Within GGA-PBEsol, a neutral K-site vacancy (V_K) in BiNaK₂ (P6₃/mmc) (32-atom cell) (remark: doubtful: the moment doesn't fit the electron count, so bands are partly filled on this k-mesh) is found to have a M_tot per cell of 0.548 μ_B and a largest local magnetic moment (spin contribution) of 0.073 μ_B.
Sc replacing Nb (Sc_Nb) in rhombohedral potassium niobium oxide (1 in 7) was studied in GGA-PBEsol (remark: doubtful), where its M_tot per cell equals 1.999 μ_B.
A neutral C-site vacancy (v_C) (site 2 of 3) in V₂Zr₄C₃N₃ (P3m1) (36-atom cell) was studied in GGA-PBEsol, where its M_tot per cell equals 0.000 μ_B and its largest local magnetic moment (spin contribution) equals 0.000 μ_B.
Within vdW-DF-cx, neutral Cu in an interstitial position (Cuᵢ) in RuY₃O₆ (R3̄) (40-atom cell) is found to have a M_tot per cell of 3 μ_B and a largest local magnetic moment (spin contribution) of 1.171 μ_B.
Within TASK, Be replacing Li (Be_Li) in alpha-lithia (1 in 32) (remark: doubtful: the moment doesn't fit the electron count, so bands are partly filled on this k-mesh) is found to have a M_tot per cell of 0.778 μ_B and a largest local magnetic moment (spin contribution) of 0.013 μ_B.
Within r²SCAN, Cr substituting for Si (site 2 of 3) in HP2-SiS2 (P21/c) (1 in 12) is found to have a M_tot per cell of 2.001 μ_B and a largest local magnetic moment (spin contribution) of 2.086 μ_B.
A neutral Zn-site vacancy (V_Zn) (site 4 of 4) in ordered Cd₀.₁₂₅Zn₀.₈₇₅O (Pmm2) (32-atom cell) was studied in TM (remark: doubtful: the moment doesn't fit the electron count, so bands are partly filled on this k-mesh), where its M_tot per cell equals 1.709 μ_B and its largest local magnetic moment (spin contribution) equals 0.298 μ_B.
Bi substituting for Si (site 1 of 2) in Y2Si2O7 (P21/m) (1 in 8) was studied in SCAN+rVV10, where its M_tot per cell equals 1 μ_B and its largest local magnetic moment (spin contribution) equals 0.228 μ_B.
A neutral Cu-on-S antisite in Cs2Cu2SSe (Amm2) (36-atom cell) was studied in r²SCAN, where its M_tot per cell equals 1 μ_B and its largest local magnetic moment (spin contribution) equals 0.114 μ_B.
Cd substituting for Al (site 2 of 3) in ScIn2Al3N6 (Cm) (1 in 9) was studied in SOGGA11, where its M_tot per cell equals 0.992 μ_B and its largest local magnetic moment (spin contribution) equals 0.182 μ_B.
Within r2SCAN+rVV10, Ga replacing Ni (Ga_Ni) in NiSe₂O₅ (nickel diselenite) (C2/c) (1 in 4) is found to have a M_tot per cell of 1 μ_B and a largest local magnetic moment (spin contribution) of 1.702 μ_B.
Sr replacing Cs (Sr_Cs) in HfLi₂Cs₂Se₄ (C222) (1 in 8) was studied in r2SCAN+D3(BJ), where its M_tot per cell equals 1 μ_B and its largest local magnetic moment (spin contribution) equals 0.150 μ_B.
Within GGA-PBEsol, a neutral Sc vacancy in YScO3 (R-3) (40-atom cell) is found to have a M_tot per cell of 3 μ_B and a largest local magnetic moment (spin contribution) of 0.482 μ_B.
Neutral antisite Mg on the Ga sublattice (Mg_Ga) (site 2 of 2) in Ga₂Mg₃Si₃N₈ (P4̄) (32-atom cell) was studied in optPBE-vdW, where its M_tot per cell equals 0.967 μ_B and its largest local magnetic moment (spin contribution) equals 0.088 μ_B.
Within AM05, Sr replacing Rb (Sr_Rb) (next to 3 Bi and 6 K) in Rb₂K₄SbBi (P6̄m2) (25% Sr) (remark: doubtful) is found to have a M_tot per cell of 0.440 μ_B and a largest local magnetic moment (spin contribution) of 0.071 μ_B.
Within DD-RSH-CAM, a neutral Sb-site vacancy (V_Sb) (next to 2 Al and 2 In) in ordered In₀.₇₅Al₀.₂₅Sb (Amm2) (32-atom cell) (remark: doubtful: a hybrid seldom loses a moment, so this one has probably kept a false state from its start) is found to have a M_tot per cell of 0.000 μ_B and a largest local magnetic moment (spin contribution) of 0.000 μ_B.
A neutral F-site vacancy (V_F) (site 3 of 3) in CrInScF₆ (C2) (27-atom cell) was studied in optPBE-vdW, where its M_tot per cell equals 13 μ_B and its largest local magnetic moment (spin contribution) equals 3.985 μ_B.
B replacing Ge (B_Ge) in Bi₂Ge₃O₉ (P6₃/m) (1 in 6) was studied in PBEsol+U, where its M_tot per cell equals 0.998 μ_B and its largest local magnetic moment (spin contribution) equals 0.371 μ_B.
Within LAK, Ir replacing Si (Ir_Si) in Si₂CN₄ (Aea2) (25% Ir) is found to have a M_tot per cell of 1 μ_B and a largest local magnetic moment (spin contribution) of 0.565 μ_B.
A neutral Cu-site vacancy (V_Cu) in IrCuK₂H₆ (P3̄m1) (60-atom cell) was studied in r2SCAN+D3(BJ)-ATM, where its M_tot per cell equals 1 μ_B and its largest local magnetic moment (spin contribution) equals 0.288 μ_B.
Within DFT-LDA, a neutral Cl-site vacancy (V_Cl) in PdRb₂Br₄Cl₂ (I4/mmm) (36-atom cell) is found to have a M_tot per cell of 0.983 μ_B and a largest local magnetic moment (spin contribution) of 0.411 μ_B.
Neutral antisite Mg on the In sublattice (Mg_In) (6-fold site) in ordered Mg₀.₅Cd₀.₅In₂O₄ (R3m) (28-atom cell) was studied in mTASK, where its M_tot per cell equals 1 μ_B and its largest local magnetic moment (spin contribution) equals 0.243 μ_B.
Within HSE, Mo replacing Ta (Mo_Ta) in RuTaK₂O₆ (Fm3̄m) (1 in 4) (remark: not the ground state; doubtful) is found to have a M_tot per cell of 5 μ_B and a largest local magnetic moment (spin contribution) of 1.972 μ_B.
Neutral antisite Au on the Cd sublattice (Au_Cd) in CdAuRbS₂ (Pcca) (40-atom cell) was studied in r²SCAN, where its M_tot per cell equals 1 μ_B and its largest local magnetic moment (spin contribution) equals 0.217 μ_B.